First-principles data

formula  case  theory  remark  result
HfBr4/TiN(100), clean surface  associative (non-dissociative) adsorption at 0.86 nm⁻²  vdW-DF2  -  minimum Hf-N distance between adsorbate Hf and surface N 2.05 angstrom
Hf(HBr)(NH2)Br adsorbed on HfN(100) exposing both Hf and N atoms  -  rev-vdW-DF2  the program warned about an electronic state  nearest surface N distance from adsorbate Hf 2.08 angstrom; shortest bond from adsorbate Hf to surface Hf 3.07 angstrom; nearest surface Hf distance from adsorbate Br 2.83 angstrom; nearest surface Hf distance from adsorbate N 2.30 angstrom; longest Hf–Br bond in the adsorbed species 2.79 angstrom; Br-H bond length of the adsorbed species 1.61 angstrom